Cs2Zn3Sn2S8 (C2) / the study of doping limits (r2SCAN, against HSE06's band edges) / p-type Fermi-level pinning energy above the valence-band maximum 1.03 eV / n-type doping limit below the conduction band minimum 1.29 eV / minimum of the electron and hole doping limits 1.03 eV
ordered SnSe0.5S0.5 (No. 8) / the study of doping limits (r2SCAN+rVV10, against HSE06's band edges) / p-type Fermi-level pinning energy above the valence-band maximum -0.20 eV / n-type doping limit below the conduction band minimum 0.11 eV
InGa3Sb3As (No. 31) / the study of doping limits (r2SCAN+rVV10, against HSE06's band edges) / p-type Fermi-level pinning energy above the valence-band maximum -0.95 eV / n-type doping limit below the conduction band minimum -0.42 eV
Ag2CuAsS4 (No. 31) / the study of doping limits (r2SCAN, against HSE06's band edges) / p-type Fermi-level pinning energy above the valence-band maximum -0.26 eV / n-type doping limit below the conduction band minimum 0.48 eV
ordered AlAs0.5P0.5 (No. 156) / the study of doping limits (r2SCAN, against HSE06's band edges) / p-type Fermi-level pinning energy above the valence-band maximum -0.53 eV / n-type doping limit below the conduction band minimum -0.34 eV / larger of the n-type and p-type doping limits -0.34 eV
Mg6NbSb2N9 (No. 12) / the study of doping limits (r2SCAN+rVV10, against HSE06's band edges) / p-type Fermi-level pinning energy above the valence-band maximum 0.92 eV / n-type doping limit below the conduction band minimum 1.37 eV / minimum of the electron and hole doping limits 0.92 eV
Li12HgCd5S12 (No. 35) / the study of doping limits (r2SCAN+rVV10, against HSE06's band edges) / p-type Fermi-level pinning energy above the valence-band maximum 1.12 eV / n-type doping limit below the conduction band minimum 1.14 eV / minimum of the electron and hole doping limits 1.12 eV
RbPb2Br5 (No. 140) / the study of doping limits (r2SCAN+rVV10, against HSE06's band edges) / p-type Fermi-level pinning energy above the valence-band maximum 0.38 eV / n-type doping limit below the conduction band minimum 0.88 eV
Sr3SnS (No. 62) / the study of doping limits (r2SCAN+rVV10, against HSE06's band edges) / p-type Fermi-level pinning energy above the valence-band maximum -0.12 eV / n-type doping limit below the conduction band minimum -0.48 eV
Cs6CaGe8 (No. 205) / the study of doping limits (r2SCAN, against HSE06's band edges) / p-type Fermi-level pinning energy above the valence-band maximum 1.23 eV
NaAlP2 (P212121) / the study of doping limits (r2SCAN, against HSE06's band edges) / p-type Fermi-level pinning energy above the valence-band maximum 0.65 eV
AgGaGe2O6 (C2/c) / the study of doping limits (r2SCAN, against HSE06's band edges) / p-type Fermi-level pinning energy above the valence-band maximum 1.01 eV
SOD-zinc(II) oxide / the study of doping limits (r2SCAN, against HSE06's band edges) / p-type Fermi-level pinning energy above the valence-band maximum 0.00 eV / n-type doping limit below the conduction band minimum -1.65 eV
SnSi2N4 (No. 148) / the study of doping limits (r2SCAN, against HSE06's band edges) / p-type Fermi-level pinning energy above the valence-band maximum 0.53 eV / n-type doping limit below the conduction band minimum -0.01 eV
Ba2ZrTiO6 (Fm-3m) / the study of doping limits (r2SCAN, against HSE06's band edges) / p-type Fermi-level pinning energy above the valence-band maximum 0.93 eV / n-type doping limit below the conduction band minimum -0.65 eV
TiSi2N4 (No. 148) / the study of doping limits (r2SCAN, against HSE06's band edges) / p-type Fermi-level pinning energy above the valence-band maximum 0.08 eV / n-type doping limit below the conduction band minimum -0.29 eV
In2SnS (I-42d) / the study of doping limits (r2SCAN, against HSE06's band edges) / p-type Fermi-level pinning energy above the valence-band maximum 0.09 eV
AlGeSe (No. 166) / the study of doping limits (r2SCAN+rVV10, against HSE06's band edges) / p-type Fermi-level pinning energy above the valence-band maximum -0.87 eV
Ra2Ga2Se5 (No. 61) / the study of doping limits (r2SCAN+rVV10, against HSE06's band edges) / p-type Fermi-level pinning energy above the valence-band maximum -0.17 eV / n-type doping limit below the conduction band minimum 0.17 eV / larger of the n-type and p-type doping limits 0.17 eV
Mg2In2O5 (No. 55) / the study of doping limits (r2SCAN, against HSE06's band edges) / p-type Fermi-level pinning energy above the valence-band maximum 1.60 eV / n-type doping limit below the conduction band minimum 0.20 eV
Sn2GeO6 (No. 14) / the study of doping limits (r2SCAN, against HSE06's band edges) / p-type Fermi-level pinning energy above the valence-band maximum 1.05 eV / n-type doping limit below the conduction band minimum -1.90 eV
CuAlS2 (P-4m2) / the study of doping limits (r2SCAN, against HSE06's band edges) / p-type Fermi-level pinning energy above the valence-band maximum -0.33 eV / n-type doping limit below the conduction band minimum 1.25 eV
AcTe2 (No. 14) / the study of doping limits (r2SCAN+rVV10, against HSE06's band edges) / p-type Fermi-level pinning energy above the valence-band maximum -0.64 eV / n-type doping limit below the conduction band minimum -0.11 eV
Rb2CuNbTe4 (Fddd) / the study of doping limits (r2SCAN+rVV10, against HSE06's band edges) / p-type Fermi-level pinning energy above the valence-band maximum -0.45 eV / n-type doping limit below the conduction band minimum -0.20 eV